{"formula": "CaMgSe2", "sg": "R3m", "xc": "GLLB-SC", "conduction-band effective mass [m_0]": 0.73}
{"formula": "Al2Ga2Sb3P", "sg": "Cmm2", "xc": "HSE06 hybrid DFT", "conduction-band effective mass [m_0]": 0.16}
{"formula": "AlAsO4", "sg": "F-43m", "xc": "HSE06 hybrid DFT", "conduction-band effective mass [m_0]": 0.50}
{"formula": "AlCd2CuS4", "sg": "I-4", "xc": "rev-vdW-DF2", "conduction-band effective mass [m_0]": 0.13}
{"formula": "KCsMg2As2", "sg": "P4mm", "xc": "DFT (PBEsol)", "conduction-band effective mass [m_0]": 0.14}
{"formula": "Al3Cu3Se8Si", "sg": "P-4", "xc": "optPBE-vdW", "conduction-band effective mass [m_0]": 0.16}
{"formula": "BaSrTe2O6", "sg": "R-3", "xc": "r2SCAN+D4", "conduction-band effective mass [m_0]": 2.47}
{"formula": "Cs2KRbSe2", "sg": "P-4m2", "xc": "DFT (PBEsol)", "conduction-band effective mass [m_0]": 0.32}